Simulation summary

- BiYSe3 (R3m): r2SCAN+rVV10 magnetization M 0.00 μB/atom
- NaCs2SiSe (P-42m): r2SCAN+rVV10 average volume per atom 35.9 Å³/atom